Formula	Space group	System	Functional	Remark	Result
B7P2As3Sb2	R3m, No. 160	Si incorporated on the B sublattice (next to 1 As and 3 P), on 1 of 28 sublattice sites	HSE06	doubtful: it includes the strain energy of another functional's geometry	substitution energy 1.4 eV
platinum monosulfide	P4_2/m, No. 84	C incorporated on the S sublattice, on 1 of 16 sublattice sites	r2SCAN	-	substitution energy 4.1 eV
BeCdSe2 (beryllium cadmium selenide)	Pna2_1, No. 33	(100) slab, 13.5 Å thin film	TASK	-	ionization energy 6.1 eV
Hf2ZrNbS8 (hafnium zirconium niobium sulfide)	P-3m1, No. 164	P incorporated on the S sublattice (site 1 of 4), on 1 of 24 sublattice sites	rVV10	-	substitution energy 2.6 eV